[SevenNet-l3i5 (machine-learned potential)] monoclinic Sr2BiSbO6 (space group C2/m, No. 12): formation energy = -2.05 eV per atom
[r2SCAN-L] hexagonal Li-Yb-Cd compound LiYbCd (space group P-6m2, No. 187) (remark: doubtful: it includes the strain energy of another functional's geometry): formation energy = -0.23 eV per atom
[r2SCAN] tetragonal WTeO6 (space group P4/mmm, No. 123): formation energy = -1.57 eV per atom
[optB88-vdW] monoclinic CaZrTi2O7 (calcium zirconium titanium oxide) (space group C2, No. 5): formation energy = -3.53 eV per atom [experimental value: CaZrTi2O7 (zirconolite, C2/c): formation enthalpy -3713.8 kJ/mol (298.15 K, oxide melt solution calorimetry)]
[r2SCAN] rhombohedral Hg2Zn5S4Se3 (space group R3m, No. 160): formation energy = -0.67 eV per atom
[rVV10] triclinic C12H12Br12 (space group P-1, No. 2): formation energy = -0.12 eV per atom
[PET-OMat-S (machine-learned potential)] Zn2Si2P3As (space group C2): formation energy = -0.29 eV per atom
[SG4] tetragonal Al7N2P5 (space group I-4m2, No. 119): formation energy = -0.56 eV per atom
[SevenNet-0 (machine-learned potential)] tetragonal Pd5Mn2Sb (palladium manganese antimonide) (space group I4/mmm, No. 139): formation energy = -0.23 eV per atom
[HSE06] trigonal AcFeO6Br (space group P312, No. 149) (remark: doubtful: it includes the strain energy of another functional's geometry): formation energy = -1.12 eV per atom
[r2SCAN+SOC] TaTiWMo5 (space group I4mm): formation energy = -0.13 eV per atom
[PBEsol] Y2Sc2Ge2N (space group I4/mmm): formation energy = -1.29 eV per atom
[MS2] BaCaSn2O6 (space group P4/mmm) (remark: doubtful: it includes the strain energy of another functional's geometry): formation energy = -2.39 eV per atom
[r2SCAN+rVV10] tetragonal La-Ni-Rh-Sn compound LaNiRhSn2 (space group P4/nmm, No. 129) (remark: doubtful: it includes the strain energy of another functional's geometry): formation energy = -0.74 eV per atom
[AM05] cubic Pb3GeO5 (space group P-43m, No. 215): formation energy = -1.21 eV per atom
[rSCAN] trigonal Mg2HgCdTe4 (magnesium mercury cadmium telluride) (space group P3m1, No. 156) (remark: doubtful: it includes the strain energy of another functional's geometry): formation energy = -0.72 eV per atom
[r2SCAN] monoclinic AlGa3S4Cl4 (space group Cm, No. 8) (remark: doubtful: it includes the strain energy of another functional's geometry): formation energy = -1.18 eV per atom
[r2SCAN] cubic Pt-Al compound Pt7Al (space group Fm-3m, No. 225): formation energy = -0.35 eV per atom
[r2SCAN+D3(BJ)] trigonal VSn2Pt2S10 (vanadium tin platinum sulfide) (space group P-3m1, No. 164): formation energy = -0.61 eV per atom
[r2SCAN] orthorhombic Hf-Ta-Zr compound HfTaZr (space group Imma, No. 74): formation energy = 0.31 eV per atom
[LDA] triclinic C11H15AuCl2N2O2 (space group P1, No. 1) (remark: doubtful: it includes the strain energy of another functional's geometry): formation energy = -0.31 eV per atom
[rev-vdW-DF2] cubic Hf5SnN8 (hafnium tin nitride) (space group F-43m, No. 216): formation energy = -1.52 eV per atom
[r2SCAN] BaVAsO6 (space group P-31m): formation energy = -2.38 eV per atom
[PBEsol] orthorhombic LaYAl2O6 (lanthanum yttrium aluminum oxide) (space group Imm2, No. 44): formation energy = -3.44 eV per atom
[LDA] TlPbSbBr6 (space group P312) (remark: doubtful: it includes the strain energy of another functional's geometry): formation energy = -0.95 eV per atom
[PBEsol] hexagonal Ru-Ni compound Ru9Ni (space group P-6m2, No. 187): formation energy = 0.03 eV per atom
[r2SCAN] Co2CuPtNi2Si6 (space group Pm): formation energy = -0.26 eV per atom
[PET-MAD-S 1.6 (machine-learned potential)] tetragonal Cs2PbF2I4 (space group I4/mmm, No. 139): formation energy = -1.58 eV per atom
[r2SCAN] rhombohedral NaLiCa2Cl6 (sodium lithium calcium chloride) (space group R3, No. 146): formation energy = -2.45 eV per atom
[PBEsol] orthorhombic Zr3CdC (zirconium cadmium carbide) (space group Cmcm, No. 63): formation energy = -0.51 eV per atom
[LDA] orthorhombic MnFe3C4 (manganese iron carbide) (space group Pmm2, No. 25): formation energy = 0.44 eV per atom
[SCAN] hexacelsian (barium aluminum silicate) (space group P-3, No. 147) (remark: doubtful: it includes the strain energy of another functional's geometry): formation energy = -3.36 eV per atom [experimental value: BaAl2Si2O8 (phase not stated): formation enthalpy -4222.1 kJ/mol (298 K)]